Mg₃Sb₄SiB₄F₃₄ in R3 was studied in r²SCAN+rVV10, where its enthalpy of formation equals -3.06 eV/atom.

Within r²SCAN+rVV10, AlLiK₂H₆ in Fm-3m is found to have an enthalpy of formation of -0.38 eV/atom.

BaBO₃ in Pnma was studied in r2SCAN, where its enthalpy of formation equals -2.56 eV/atom.

Within r2SCAN, indium(II) sulfide (InS) in R3m is found to have an enthalpy of formation of -0.60 eV/atom. Measurements on InS (Pnnm) find a formation enthalpy of -32 kcal/mol (298 K).

Within HSE06+D3, IrYSe₃ in Pnma is found to have an enthalpy of formation of -1.34 eV/atom.

Y₃CaC₆ in R3c was studied in r2SCAN, where its enthalpy of formation equals -0.32 eV/atom.

GaRb₆P₂ in Ibam was studied in r2SCAN, where its enthalpy of formation equals -0.30 eV/atom.

Pt2HgCd in I4/mmm was studied in r2SCAN, where its enthalpy of formation equals -0.22 eV/atom.

Within r2SCAN, Ga₂Pt₂O₇ in P2/m is found to have an enthalpy of formation of -1.28 eV/atom.

TbGeH2 in Cmcm was studied in r2SCAN, where its enthalpy of formation equals -0.48 eV/atom.

Within r²SCANh, ZnCdSb₃As in P4₁ is found to have an enthalpy of formation of -0.11 eV/atom.

Within r²SCAN+U, Cr₁₆O₂₅ in P-3 is found to have an enthalpy of formation of -2.29 eV/atom.

Pd₂Bi₅Ge₃Sb₅O₃₀ in P312 was studied in r²SCAN+rVV10, where its enthalpy of formation equals -1.49 eV/atom.

Within r2SCAN, Ti6SiC4 in Cmcm is found to have an enthalpy of formation of -0.95 eV/atom.

Al₆Ga₄Pb₃GeO₂₀ in C2/m was studied in r2SCAN, where its enthalpy of formation equals -2.47 eV/atom.

GeSi8C9 in Imm2 was studied in r2SCAN, where its enthalpy of formation equals -0.22 eV/atom.

Within r²SCAN+rVV10, MnAl2Sb2Te in P3m1 is found to have an enthalpy of formation of -0.32 eV/atom.

Within r²SCANh, Ba2GeSb2P2 in I212121 is found to have an enthalpy of formation of -0.74 eV/atom.

Within r2SCAN, SiB4O8 in P4322 is found to have an enthalpy of formation of -2.60 eV/atom.

Within r²SCAN+rVV10, Ni₂GeTe₃ in P2₁ is found to have an enthalpy of formation of -0.15 eV/atom.

Within r2SCAN, trizinc tellurate (Zn₃TeO₆) in Ia-3 is found to have an enthalpy of formation of -1.43 eV/atom.

Sr7LaTa6V2O24 in R32 was studied in r2SCAN, where its enthalpy of formation equals -3.18 eV/atom.

Within r2SCAN, InZn₃Ag₃ in I4mm is found to have an enthalpy of formation of 0.01 eV/atom.

Within r²SCAN+rVV10, NF₃·3HF in R-3 is found to have an enthalpy of formation of -1.22 eV/atom.

Within r2SCAN, rutile tantalum(IV) oxide in P4₂/mnm is found to have an enthalpy of formation of -2.81 eV/atom.

Within r2SCAN, MnOs in Pm-3m is found to have an enthalpy of formation of -0.06 eV/atom.

Within HSE06, RuTeSe in Pmn2₁ is found to have an enthalpy of formation of -0.58 eV/atom.

Within r²SCAN+rVV10, CdTlRbSe₃ in C2/c is found to have an enthalpy of formation of -0.78 eV/atom.

Within r2SCAN, BaGeSi in I41md is found to have an enthalpy of formation of -0.47 eV/atom.

Within r2SCAN, Al₂Ca₃Sb₄ in C2/c is found to have an enthalpy of formation of -0.83 eV/atom.

ZrCs₃TeBr₅ in Cmmm was studied in r²SCAN+rVV10, where its enthalpy of formation equals -1.78 eV/atom.

diyttrium triselenide (Y₂Se₃) in Immm (NSP calculation) was studied in r2SCAN, where its enthalpy of formation equals -2.19 eV/atom.